Relaxed structures from a DFT study of H at the Σ7 (321)[-111] symmetric tilt grain boundary in bcc W

They can include metastable forms and reference structures, such as a clean host or a free molecule. Learned potentials proposed many of the starting structures, and made any amorphous part.

A periodic cell (HW150), relaxed in r2SCAN with the first 20 atoms held:
151
Lattice="7.3185 6.8458 0 -6.4037 6.8458 0 0 0 25.9923" pbc="T T T"
W 0.449 1.199 0.609
W -3.21 8.045 0.609
W -0.466 8.045 0.609
W 2.279 8.045 0.609
W 5.023 8.045 0.609
W -3.27 3.723 1.105
W -0.526 3.723 1.105
W 2.218 3.723 1.105
W -1.441 10.569 1.105
W 1.303 10.569 1.105
W -4.956 8.118 24.26
W -2.211 8.118 24.26
W 0.534 8.118 24.26
W 3.278 8.118 24.26
W 6.022 8.118 24.26
W -4.142 5.716 25.335
W -1.397 5.716 25.335
W 1.347 5.716 25.335
W 4.092 5.716 25.335
W 0.432 12.562 25.335
W -4.152 6.088 2.152
W -1.408 6.088 2.152
W 1.337 6.088 2.152
W 4.081 6.088 2.152
W 0.422 12.934 2.152
W -1.398 1.735 3.017
W 1.347 1.735 3.016
W -2.312 8.581 3.016
W 0.432 8.581 3.017
W 3.177 8.581 3.017
W -2.325 4.148 3.776
W 0.42 4.147 3.776
W 3.164 4.148 3.776
W -0.495 10.993 3.777
W 2.249 10.994 3.776
W -5.986 6.596 4.671
W -3.242 6.596 4.672
W -0.498 6.596 4.672
W 2.247 6.597 4.671
W 4.991 6.596 4.671
W -0.494 2.206 5.516
W 2.251 2.206 5.516
W -1.408 9.052 5.517
W 1.336 9.052 5.518
W 4.08 9.052 5.517
W -4.151 4.637 6.335
W -1.407 4.638 6.334
W 1.338 4.638 6.332
W 4.082 4.638 6.334
W 0.423 11.484 6.335
W -5.06 7.096 7.197
W -2.316 7.097 7.196
W 0.429 7.098 7.195
W 3.174 7.098 7.196
W 5.918 7.096 7.196
W -2.31 2.69 8.075
W 0.436 2.691 8.07
W -3.223 9.536 8.07
W -0.481 9.537 8.076
W 2.263 9.537 8.076
W -0.49 5.118 8.846
W 2.257 5.121 8.845
W -3.234 5.116 8.85
W 5.001 5.116 8.851
W 1.34 11.962 8.851
W -0.468 0.751 9.733
W -4.125 7.593 9.734
W -1.382 7.597 9.729
W 1.361 7.599 9.733
W 4.105 7.596 9.734
W -1.365 3.149 10.691
W 1.399 3.151 10.659
W -2.265 9.99 10.704
W 0.474 9.991 10.71
W 3.218 9.991 10.706
W -5.097 5.57 11.26
W -2.351 5.577 11.261
W 0.392 5.585 11.252
W 3.135 5.578 11.255
W 5.879 5.581 11.26
W 0.475 1.121 12.333
W -3.156 7.964 12.333
W -0.424 7.976 12.341
W 2.319 7.975 12.339
W 5.06 7.98 12.345
H 0.901 2.956 12.73
W -4.106 5.64 13.608
W -1.356 5.633 13.61
W 4.128 5.635 13.603
W 1.387 5.659 13.608
W 0.468 12.482 13.607
W 2.368 3.118 14.134
W -1.306 9.963 14.11
W 1.434 9.965 14.107
W 4.17 9.964 14.114
W -0.425 3.128 14.157
W 0.488 0.746 15.162
W -3.167 7.595 15.152
W -0.424 7.596 15.155
W 2.32 7.596 15.151
W 5.062 7.59 15.155
W -2.264 5.108 16.022
W 0.484 5.108 16.022
W 3.23 5.106 16.018
W -0.431 11.952 16.019
W 2.313 11.953 16.017
W -1.337 2.693 16.78
W 1.411 2.692 16.786
W -2.247 9.538 16.781
W 0.496 9.539 16.778
W 3.238 9.539 16.78
W -4.075 7.092 17.676
W -1.33 7.091 17.675
W 1.414 7.091 17.674
W 4.158 7.092 17.675
W 6.903 7.09 17.677
W -3.164 4.636 18.522
W -0.419 4.636 18.522
W 2.327 4.637 18.521
W -1.333 11.482 18.521
W 1.411 11.482 18.521
W 0.495 2.207 19.338
W -3.163 9.052 19.338
W -0.419 9.052 19.337
W 2.325 9.052 19.338
W 5.069 9.051 19.34
W -4.998 6.594 20.199
W -2.253 6.594 20.199
W 0.491 6.594 20.199
W 3.235 6.594 20.199
W 5.979 6.594 20.199
W -1.343 4.154 21.079
W 1.401 4.154 21.079
W 4.146 4.154 21.078
W 0.487 11 21.078
W 3.231 11 21.079
W -0.416 1.729 21.853
W -4.076 8.575 21.852
W -1.331 8.575 21.853
W 1.413 8.575 21.853
W 4.157 8.575 21.853
W -3.185 6.095 22.735
W -0.441 6.095 22.735
W 2.304 6.095 22.735
W 5.048 6.094 22.735
W 1.389 12.94 22.735
W -2.295 3.702 23.708
W 0.449 3.701 23.708
W 3.193 3.701 23.708
W -0.466 10.547 23.708
W 2.279 10.547 23.708

A periodic cell (HW150), relaxed in r2SCAN with the first 20 atoms held:
151
Lattice="7.3185 6.8458 0 -6.4037 6.8458 0 0 0 25.9923" pbc="T T T"
W 0.449 1.199 0.609
W -3.21 8.045 0.609
W -0.466 8.045 0.609
W 2.279 8.045 0.609
W 5.023 8.045 0.609
W -3.27 3.723 1.105
W -0.526 3.723 1.105
W 2.218 3.723 1.105
W -1.441 10.569 1.105
W 1.303 10.569 1.105
W -4.956 8.118 24.26
W -2.211 8.118 24.26
W 0.534 8.118 24.26
W 3.278 8.118 24.26
W 6.022 8.118 24.26
W -4.142 5.716 25.335
W -1.397 5.716 25.335
W 1.347 5.716 25.335
W 4.092 5.716 25.335
W 0.432 12.562 25.335
W -4.154 6.088 2.152
W -1.41 6.088 2.152
W 1.334 6.088 2.152
W 4.079 6.088 2.152
W 0.42 12.934 2.152
W -1.4 1.735 3.017
W 1.345 1.735 3.017
W -2.315 8.581 3.017
W 0.429 8.581 3.017
W 3.174 8.581 3.017
W -2.328 4.148 3.778
W 0.416 4.147 3.777
W 3.161 4.148 3.777
W -0.498 10.993 3.777
W 2.246 10.993 3.777
W -5.99 6.596 4.673
W -3.245 6.596 4.673
W -0.501 6.596 4.672
W 2.243 6.596 4.672
W 4.988 6.596 4.673
W -0.498 2.206 5.517
W 2.247 2.206 5.518
W -1.413 9.052 5.518
W 1.332 9.052 5.519
W 4.076 9.052 5.518
W -4.156 4.638 6.336
W -1.412 4.637 6.335
W 1.333 4.637 6.334
W 4.077 4.638 6.335
W 0.418 11.484 6.335
W -5.065 7.096 7.198
W -2.321 7.096 7.198
W 0.423 7.096 7.197
W 3.168 7.097 7.198
W 5.912 7.097 7.198
W -2.315 2.692 8.075
W 0.43 2.69 8.076
W -3.229 9.536 8.074
W -0.487 9.537 8.076
W 2.258 9.537 8.076
W -0.497 5.117 8.847
W 2.249 5.117 8.848
W 4.996 5.115 8.849
W -3.24 5.115 8.852
W 1.335 11.961 8.851
W -0.474 0.751 9.734
W -4.131 7.594 9.734
W -1.389 7.598 9.733
W 1.353 7.599 9.734
W 4.097 7.597 9.737
W -1.364 3.144 10.703
W 1.391 3.142 10.686
W -2.274 9.992 10.707
W 0.469 9.991 10.71
W 3.213 9.992 10.709
W 0.383 5.587 11.249
W 3.138 5.586 11.247
W -5.105 5.576 11.26
W -2.358 5.575 11.263
W 5.873 5.579 11.258
W 0.477 1.11 12.334
W -3.177 7.972 12.338
W -0.436 7.979 12.341
W 2.312 7.974 12.342
W 5.057 7.976 12.343
H 1.048 3.849 12.887
W -4.109 5.636 13.607
W -1.373 5.646 13.612
W 4.125 5.637 13.6
W 1.377 5.668 13.606
W 0.467 12.48 13.604
W -0.412 3.114 14.129
W 2.368 3.111 14.127
W -1.307 9.961 14.108
W 1.436 9.966 14.107
W 4.178 9.966 14.109
W 0.496 0.751 15.15
W -3.161 7.588 15.157
W -0.419 7.599 15.153
W 2.326 7.605 15.155
W 5.068 7.594 15.151
W -2.262 5.109 16.021
W 0.483 5.112 16.024
W 3.227 5.111 16.014
W -0.432 11.954 16.016
W 2.313 11.953 16.017
W -1.332 2.696 16.775
W 1.414 2.694 16.781
W -2.246 9.539 16.778
W 0.497 9.54 16.777
W 3.242 9.542 16.78
W -4.073 7.093 17.675
W -1.327 7.092 17.675
W 1.416 7.095 17.675
W 4.161 7.093 17.672
W 6.905 7.093 17.672
W -3.162 4.638 18.521
W -0.418 4.638 18.523
W 2.328 4.639 18.52
W -1.333 11.484 18.518
W 1.412 11.484 18.52
W 0.497 2.208 19.336
W -3.162 9.054 19.337
W -0.417 9.054 19.337
W 2.327 9.053 19.337
W 5.072 9.053 19.338
W -4.997 6.596 20.198
W -2.253 6.596 20.199
W 0.492 6.595 20.199
W 3.237 6.595 20.198
W 5.981 6.596 20.197
W -1.342 4.155 21.078
W 1.402 4.155 21.078
W 4.147 4.155 21.077
W 0.487 11.001 21.077
W 3.232 11.001 21.078
W -0.416 1.73 21.852
W -4.075 8.576 21.852
W -1.331 8.576 21.852
W 1.414 8.576 21.852
W 4.158 8.576 21.852
W -3.184 6.095 22.734
W -0.44 6.095 22.734
W 2.305 6.096 22.734
W 5.049 6.095 22.734
W 1.389 12.941 22.734
W -2.295 3.702 23.707
W 0.449 3.702 23.707
W 3.194 3.702 23.708
W -0.466 10.547 23.708
W 2.279 10.548 23.707

A periodic cell (HW150), relaxed in r2SCAN with the first 20 atoms held:
151
Lattice="7.3185 6.8458 0 -6.4037 6.8458 0 0 0 25.9923" pbc="T T T"
W 0.449 1.199 0.609
W -3.21 8.045 0.609
W -0.466 8.045 0.609
W 2.279 8.045 0.609
W 5.023 8.045 0.609
W -3.27 3.723 1.105
W -0.526 3.723 1.105
W 2.218 3.723 1.105
W -1.441 10.569 1.105
W 1.303 10.569 1.105
W -4.956 8.118 24.26
W -2.211 8.118 24.26
W 0.534 8.118 24.26
W 3.278 8.118 24.26
W 6.022 8.118 24.26
W -4.142 5.716 25.335
W -1.397 5.716 25.335
W 1.347 5.716 25.335
W 4.092 5.716 25.335
W 0.432 12.562 25.335
W -4.152 6.087 2.151
W -1.408 6.087 2.151
W 1.337 6.087 2.151
W 4.082 6.087 2.151
W 0.422 12.933 2.152
W -1.397 1.734 3.016
W 1.348 1.734 3.015
W -2.312 8.579 3.016
W 0.433 8.58 3.016
W 3.177 8.58 3.016
W -2.324 4.146 3.776
W 0.42 4.146 3.775
W 3.165 4.146 3.775
W -0.494 10.992 3.776
W 2.25 10.992 3.776
W -5.985 6.594 4.67
W -3.241 6.594 4.671
W -0.497 6.594 4.671
W 2.248 6.595 4.67
W 4.992 6.594 4.67
W -0.493 2.203 5.514
W 2.252 2.203 5.515
W -1.406 9.049 5.514
W 1.338 9.05 5.517
W 4.082 9.05 5.516
W -4.15 4.635 6.334
W -1.405 4.634 6.334
W 1.34 4.636 6.331
W 4.084 4.636 6.331
W 0.425 11.481 6.333
W -5.058 7.092 7.194
W -2.313 7.093 7.195
W 0.431 7.093 7.194
W 3.176 7.095 7.194
W 5.92 7.094 7.194
W -2.309 2.687 8.075
W 0.437 2.687 8.07
W -3.218 9.531 8.064
W -0.477 9.532 8.071
W 2.266 9.533 8.075
W -0.487 5.113 8.847
W 2.26 5.117 8.842
W 5.004 5.114 8.846
W 1.343 11.958 8.85
W -3.231 5.111 8.851
W -0.468 0.746 9.733
W -4.122 7.588 9.726
W -1.376 7.588 9.729
W 1.364 7.592 9.733
W 4.107 7.591 9.733
W 1.385 3.155 10.646
W -1.359 3.14 10.701
W -2.247 9.991 10.676
W 0.48 9.988 10.705
W 3.22 9.987 10.709
W -5.096 5.572 11.26
W -2.349 5.568 11.26
W 0.395 5.569 11.261
W 3.138 5.573 11.255
W 5.878 5.572 11.259
W 0.456 1.1 12.332
W -3.134 7.963 12.334
W -0.418 7.975 12.339
W 2.322 7.972 12.338
W 5.061 7.973 12.344
H 1.879 2.442 12.441
W -4.11 5.645 13.61
W -1.361 5.642 13.61
W 1.385 5.644 13.616
W 4.129 5.638 13.605
W 0.465 12.482 13.608
W -0.42 3.124 14.138
W -1.308 9.965 14.116
W 1.435 9.965 14.106
W 4.177 9.969 14.109
W 2.346 3.133 14.197
W 0.488 0.752 15.157
W -3.167 7.596 15.159
W -0.422 7.6 15.157
W 2.322 7.599 15.152
W 5.064 7.594 15.154
W -2.262 5.111 16.02
W 0.481 5.113 16.025
W 3.231 5.113 16.027
W -0.43 11.954 16.021
W 2.312 11.954 16.018
W -1.335 2.696 16.778
W 1.411 2.696 16.789
W -2.244 9.539 16.789
W 0.496 9.541 16.78
W 3.24 9.542 16.779
W -4.075 7.093 17.679
W -1.331 7.094 17.677
W 1.415 7.095 17.677
W 4.16 7.096 17.677
W 6.904 7.094 17.677
W -3.163 4.638 18.523
W -0.42 4.638 18.524
W 2.326 4.64 18.525
W -1.332 11.485 18.524
W 1.412 11.484 18.522
W 0.495 2.208 19.341
W -3.163 9.055 19.341
W -0.417 9.054 19.34
W 2.326 9.054 19.338
W 5.07 9.054 19.339
W -4.998 6.595 20.201
W -2.253 6.595 20.2
W 0.491 6.596 20.2
W 3.236 6.596 20.201
W 5.98 6.595 20.2
W -1.343 4.155 21.08
W 1.401 4.155 21.081
W 4.146 4.155 21.08
W 0.487 11.001 21.08
W 3.231 11.001 21.08
W -0.416 1.73 21.854
W -4.075 8.575 21.854
W -1.331 8.575 21.854
W 1.414 8.576 21.854
W 4.158 8.576 21.853
W -3.185 6.095 22.736
W -0.441 6.095 22.736
W 2.304 6.095 22.736
W 5.049 6.095 22.736
W 1.389 12.941 22.735
W -2.295 3.702 23.709
W 0.449 3.701 23.709
W 3.194 3.702 23.709
W -0.465 10.547 23.709
W 2.279 10.548 23.709

A periodic cell (HW150), relaxed in r2SCAN with the first 20 atoms held:
151
Lattice="7.3185 6.8458 0 -6.4037 6.8458 0 0 0 25.9923" pbc="T T T"
W 0.449 1.199 0.609
W -3.21 8.045 0.609
W -0.466 8.045 0.609
W 2.279 8.045 0.609
W 5.023 8.045 0.609
W -3.27 3.723 1.105
W -0.526 3.723 1.105
W 2.218 3.723 1.105
W -1.441 10.569 1.105
W 1.303 10.569 1.105
W -4.956 8.118 24.26
W -2.211 8.118 24.26
W 0.534 8.118 24.26
W 3.278 8.118 24.26
W 6.022 8.118 24.26
W -4.142 5.716 25.335
W -1.397 5.716 25.335
W 1.347 5.716 25.335
W 4.092 5.716 25.335
W 0.432 12.562 25.335
W -4.155 6.088 2.152
W -1.411 6.088 2.152
W 1.334 6.088 2.152
W 4.078 6.088 2.152
W 0.418 12.934 2.152
W -1.401 1.735 3.016
W 1.344 1.735 3.017
W -2.316 8.581 3.017
W 0.429 8.581 3.017
W 3.173 8.581 3.017
W -2.329 4.148 3.777
W 0.416 4.147 3.776
W 3.16 4.148 3.777
W -0.499 10.993 3.777
W 2.245 10.994 3.777
W -5.991 6.596 4.672
W -3.247 6.596 4.672
W -0.503 6.596 4.672
W 2.242 6.596 4.671
W 4.987 6.596 4.672
W -0.499 2.206 5.517
W 2.246 2.205 5.517
W -1.413 9.052 5.517
W 1.33 9.052 5.518
W 4.075 9.052 5.517
W -4.157 4.637 6.336
W -1.413 4.637 6.335
W 1.332 4.638 6.333
W 4.077 4.638 6.334
W 0.417 11.483 6.335
W -5.066 7.095 7.197
W -2.322 7.096 7.197
W 0.422 7.098 7.196
W 3.167 7.098 7.196
W 5.911 7.096 7.196
W -2.317 2.69 8.078
W 0.428 2.69 8.07
W -3.229 9.536 8.071
W -0.488 9.537 8.077
W 2.257 9.537 8.077
W -0.497 5.118 8.846
W 2.252 5.122 8.843
W -3.241 5.115 8.853
W 4.994 5.117 8.85
W 1.333 11.96 8.852
W -0.477 0.746 9.729
W -4.134 7.592 9.732
W -1.393 7.597 9.732
W 1.351 7.597 9.735
W 4.098 7.597 9.736
W -1.377 3.152 10.694
W 1.408 3.15 10.662
W -2.275 9.991 10.705
W 0.465 9.991 10.712
W 3.205 9.989 10.707
W -5.108 5.572 11.261
W -2.361 5.578 11.264
W 0.388 5.593 11.252
W 3.126 5.577 11.257
W 5.87 5.579 11.261
H 0.068 2.972 12.118
W -3.181 7.98 12.338
W -0.436 7.974 12.342
W 2.308 7.974 12.342
W 5.034 7.959 12.349
W 0.485 1.123 12.351
W -4.116 5.641 13.607
W -1.367 5.638 13.613
W 1.379 5.643 13.606
W 4.118 5.632 13.605
W 0.457 12.477 13.608
W 2.36 3.121 14.131
W -1.314 9.961 14.109
W 1.431 9.964 14.107
W 4.168 9.965 14.115
W -0.412 3.129 14.168
W 0.486 0.75 15.154
W -3.17 7.596 15.153
W -0.426 7.596 15.154
W 2.318 7.594 15.152
W 5.059 7.59 15.155
W -2.269 5.11 16.021
W 0.479 5.108 16.022
W 3.224 5.105 16.02
W -0.437 11.95 16.02
W 2.308 11.953 16.017
W -1.337 2.693 16.78
W 1.41 2.69 16.787
W -2.251 9.537 16.781
W 0.492 9.539 16.778
W 3.236 9.539 16.778
W -4.079 7.092 17.675
W -1.333 7.092 17.675
W 1.412 7.092 17.675
W 4.156 7.092 17.675
W 6.9 7.091 17.676
W -3.166 4.636 18.522
W -0.422 4.637 18.523
W 2.323 4.637 18.522
W -1.336 11.482 18.521
W 1.408 11.482 18.521
W 0.493 2.207 19.339
W -3.165 9.052 19.339
W -0.421 9.052 19.338
W 2.323 9.052 19.338
W 5.066 9.052 19.34
W -5 6.594 20.199
W -2.256 6.594 20.199
W 0.489 6.594 20.199
W 3.233 6.594 20.2
W 5.977 6.594 20.199
W -1.345 4.154 21.08
W 1.399 4.154 21.079
W 4.144 4.154 21.079
W 0.485 11 21.078
W 3.228 11 21.079
W -0.418 1.729 21.853
W -4.077 8.574 21.853
W -1.333 8.575 21.853
W 1.412 8.575 21.853
W 4.156 8.575 21.852
W -3.186 6.095 22.735
W -0.442 6.095 22.735
W 2.303 6.095 22.735
W 5.047 6.095 22.735
W 1.388 12.94 22.735
W -2.296 3.701 23.708
W 0.448 3.701 23.709
W 3.193 3.701 23.708
W -0.467 10.547 23.708
W 2.278 10.547 23.708

A periodic cell (HW150), relaxed in r2SCAN with the first 20 atoms held:
151
Lattice="7.3185 6.8458 0 -6.4037 6.8458 0 0 0 25.9923" pbc="T T T"
W 0.449 1.199 0.609
W -3.21 8.045 0.609
W -0.466 8.045 0.609
W 2.279 8.045 0.609
W 5.023 8.045 0.609
W -3.27 3.723 1.105
W -0.526 3.723 1.105
W 2.218 3.723 1.105
W -1.441 10.569 1.105
W 1.303 10.569 1.105
W -4.956 8.118 24.26
W -2.211 8.118 24.26
W 0.534 8.118 24.26
W 3.278 8.118 24.26
W 6.022 8.118 24.26
W -4.142 5.716 25.335
W -1.397 5.716 25.335
W 1.347 5.716 25.335
W 4.092 5.716 25.335
W 0.432 12.562 25.335
W -4.154 6.086 2.151
W -1.41 6.086 2.151
W 1.335 6.087 2.151
W 4.08 6.087 2.152
W 0.42 12.932 2.152
W -1.399 1.733 3.017
W 1.346 1.732 3.016
W -2.314 8.579 3.016
W 0.431 8.578 3.017
W 3.175 8.578 3.017
W -2.327 4.145 3.777
W 0.418 4.145 3.776
W 3.162 4.145 3.776
W -0.497 10.99 3.776
W 2.248 10.99 3.777
W -5.989 6.592 4.671
W -3.244 6.592 4.671
W -0.5 6.593 4.671
W 2.244 6.593 4.671
W 4.989 6.592 4.671
W -0.496 2.201 5.515
W 2.249 2.201 5.516
W -1.41 9.047 5.515
W 1.334 9.048 5.517
W 4.078 9.048 5.517
W -4.154 4.633 6.335
W -1.41 4.632 6.334
W 1.334 4.632 6.332
W 4.08 4.633 6.334
W 0.42 11.479 6.334
W -5.063 7.089 7.195
W -2.318 7.089 7.195
W 0.426 7.091 7.196
W 3.171 7.091 7.197
W 5.914 7.092 7.197
W -2.313 2.687 8.074
W 0.432 2.683 8.069
W -3.223 9.528 8.066
W -0.482 9.53 8.072
W 2.261 9.531 8.076
W -0.494 5.112 8.846
W 2.253 5.112 8.844
W 4.999 5.11 8.848
W -3.236 5.109 8.853
W 1.337 11.955 8.851
W -0.473 0.744 9.731
W -4.126 7.582 9.728
W -1.382 7.588 9.732
W 1.356 7.591 9.736
W 4.1 7.589 9.738
W -1.363 3.139 10.703
W 1.381 3.118 10.652
W -2.265 9.981 10.691
W 0.472 9.986 10.708
W 3.215 9.987 10.709
W -5.102 5.574 11.263
W -2.352 5.572 11.265
W 0.384 5.58 11.259
W 3.153 5.577 11.251
W 5.876 5.573 11.26
H 1.685 4.434 12.161
W 0.484 1.128 12.337
W -3.175 7.981 12.335
W -0.431 7.981 12.341
W 2.318 7.979 12.343
W 5.064 7.978 12.341
W -4.107 5.644 13.608
W -1.365 5.646 13.617
W 1.37 5.682 13.644
W 4.128 5.654 13.613
W 0.468 12.492 13.608
W -0.405 3.117 14.131
W 2.353 3.115 14.126
W -1.309 9.973 14.103
W 1.436 9.974 14.104
W 4.178 9.97 14.107
W 0.494 0.758 15.153
W -3.165 7.606 15.151
W -0.423 7.611 15.158
W 2.324 7.616 15.161
W 5.065 7.604 15.155
W -2.263 5.118 16.023
W 0.481 5.115 16.03
W 3.229 5.118 16.021
W -0.431 11.96 16.019
W 2.314 11.962 16.018
W -1.333 2.703 16.779
W 1.413 2.7 16.782
W -2.248 9.548 16.78
W 0.495 9.549 16.78
W 3.242 9.551 16.782
W -4.074 7.1 17.675
W -1.33 7.1 17.677
W 1.414 7.1 17.678
W 4.16 7.1 17.676
W 6.904 7.1 17.674
W -3.163 4.644 18.523
W -0.42 4.644 18.525
W 2.326 4.644 18.523
W -1.333 11.49 18.521
W 1.411 11.491 18.521
W 0.496 2.212 19.338
W -3.162 9.059 19.338
W -0.418 9.06 19.338
W 2.326 9.06 19.339
W 5.071 9.059 19.339
W -4.997 6.6 20.199
W -2.253 6.601 20.2
W 0.491 6.6 20.201
W 3.236 6.6 20.2
W 5.98 6.6 20.199
W -1.343 4.158 21.08
W 1.402 4.158 21.08
W 4.146 4.158 21.079
W 0.487 11.004 21.078
W 3.231 11.004 21.078
W -0.416 1.733 21.853
W -4.075 8.579 21.853
W -1.331 8.579 21.853
W 1.413 8.579 21.853
W 4.158 8.579 21.853
W -3.185 6.097 22.734
W -0.44 6.097 22.735
W 2.305 6.097 22.735
W 5.049 6.097 22.735
W 1.389 12.943 22.734
W -2.295 3.703 23.707
W 0.449 3.703 23.708
W 3.194 3.703 23.708
W -0.465 10.548 23.708
W 2.279 10.549 23.708

A periodic cell (HW149), relaxed in r2SCAN with the first 20 atoms held:
150
Lattice="7.3185 6.8458 0 -6.4037 6.8458 0 0 0 25.9923" pbc="T T T"
W 0.449 1.199 0.609
W -3.21 8.045 0.609
W -0.466 8.045 0.609
W 2.279 8.045 0.609
W 5.023 8.045 0.609
W -3.27 3.723 1.105
W -0.526 3.723 1.105
W 2.218 3.723 1.105
W -1.441 10.569 1.105
W 1.303 10.569 1.105
W -4.956 8.118 24.26
W -2.211 8.118 24.26
W 0.534 8.118 24.26
W 3.278 8.118 24.26
W 6.022 8.118 24.26
W -4.142 5.716 25.335
W -1.397 5.716 25.335
W 1.347 5.716 25.335
W 4.092 5.716 25.335
W 0.432 12.562 25.335
W -4.153 6.092 2.159
W -1.41 6.092 2.163
W 1.335 6.091 2.16
W 4.077 6.092 2.161
W 0.42 12.937 2.16
W -1.399 1.742 3.026
W 1.345 1.741 3.027
W -2.314 8.587 3.026
W 0.431 8.586 3.026
W 3.176 8.586 3.026
W -2.326 4.155 3.789
W 0.42 4.154 3.791
W 3.162 4.154 3.791
W -0.496 11 3.788
W 2.249 11 3.788
W -5.987 6.605 4.683
W -3.243 6.605 4.686
W -0.497 6.603 4.69
W 2.245 6.603 4.693
W 4.989 6.605 4.685
W -0.496 2.223 5.535
W 2.25 2.221 5.54
W -1.412 9.061 5.536
W 1.334 9.061 5.532
W 4.076 9.058 5.535
W 4.079 4.648 6.355
W -4.153 4.65 6.351
W -1.406 4.651 6.353
W 1.347 4.653 6.375
W 0.414 11.496 6.353
W -5.061 7.112 7.212
W -2.32 7.117 7.217
W 0.427 7.109 7.222
W 3.17 7.104 7.225
W 5.919 7.11 7.205
W -2.322 2.693 8.099
W 0.433 2.711 8.1
W -0.479 9.547 8.102
W -3.227 9.566 8.118
W 2.26 9.551 8.09
W -3.236 5.127 8.864
W -0.487 5.131 8.867
W 4.975 5.143 8.868
W 1.326 11.978 8.869
W 2.27 5.136 8.951
W -0.467 0.779 9.745
W -4.135 7.622 9.747
W -1.391 7.626 9.755
W 1.386 7.598 9.757
W 4.103 7.601 9.764
W -1.355 3.172 10.723
W 1.393 3.183 10.742
W 0.46 10.012 10.717
W 3.205 10 10.724
W -2.302 10.044 10.789
W 0.415 5.589 11.249
W -5.106 5.59 11.259
W -2.357 5.596 11.256
W 5.812 5.603 11.266
H 4.1 4.935 11.606
W 0.481 1.118 12.344
W 2.334 7.941 12.314
W -3.175 7.976 12.343
W -0.406 7.968 12.33
W 5.059 7.996 12.324
W 4.09 5.592 13.453
W -4.104 5.628 13.593
W -1.349 5.636 13.584
W 1.4 5.638 13.553
W 0.465 12.473 13.578
W -0.393 3.108 14.087
W 2.339 3.109 14.083
W 1.447 9.945 14.066
W -1.306 9.955 14.063
W 4.18 9.958 14.092
W 0.489 0.734 15.134
W -3.162 7.587 15.14
W -0.415 7.59 15.131
W 2.33 7.585 15.121
W 5.051 7.56 15.098
W 3.239 5.094 15.943
W -2.256 5.097 15.995
W 0.492 5.096 15.979
W -0.444 11.939 15.969
W 2.311 11.943 15.997
W -1.335 2.68 16.752
W 1.41 2.686 16.759
W -2.249 9.532 16.752
W 0.495 9.531 16.753
W 3.243 9.526 16.752
W 1.421 7.077 17.643
W 4.161 7.076 17.639
W 6.901 7.082 17.646
W -4.073 7.083 17.656
W -1.325 7.082 17.653
W -3.162 4.628 18.499
W -0.416 4.629 18.495
W 2.329 4.63 18.491
W -1.336 11.477 18.491
W 1.409 11.474 18.494
W 0.496 2.199 19.318
W -3.162 9.047 19.318
W -0.417 9.044 19.317
W 2.327 9.043 19.317
W 5.07 9.044 19.315
W -4.998 6.589 20.181
W -2.252 6.589 20.182
W 0.493 6.588 20.181
W 3.236 6.589 20.177
W 5.979 6.588 20.18
W -1.342 4.149 21.062
W 1.403 4.15 21.059
W 4.147 4.15 21.06
W 0.487 10.995 21.061
W 3.231 10.995 21.06
W -0.417 1.725 21.841
W -4.076 8.572 21.841
W -1.332 8.571 21.842
W 1.413 8.571 21.841
W 4.157 8.57 21.84
W -3.185 6.093 22.724
W -0.439 6.094 22.724
W 2.304 6.094 22.723
W 5.048 6.094 22.724
W 1.389 12.939 22.725
W -2.295 3.701 23.697
W 0.449 3.701 23.698
W 3.194 3.701 23.696
W -0.466 10.547 23.697
W 2.279 10.547 23.697
